First-principles data

formula & space group & case & functional & strong-absorption onset (α = 10 μm⁻¹) [eV] & reflectance R at λ = 589 nm [%] & index of refraction at 589 nm & k (589 nm) & index of refraction at 193 nm & k (193 nm) \\
\hline
K3SF & Pm-3m & - & TM & 3.658 & 10.91 & 1.986 & 0.000 & 1.210 & 1.175 \\
HgCd7S6Se2 & P3m1 & - & HSE06 & 3.092 & 18.97 & 2.517 & 0.236 & 2.601 & 1.415 \\
cubic antiperovskite Ca3GeO & - & ε_biax = +3% in the (001) plane & mTASK & 1.765 & 27.72 & 3.069 & 0.654 & 0.939 & 1.594 \\
LuScC3N6 & Cm, No. 8 & - & mBJ & 3.937 & 14.48 & 2.228 & 0.000 & 2.107 & 0.990 \\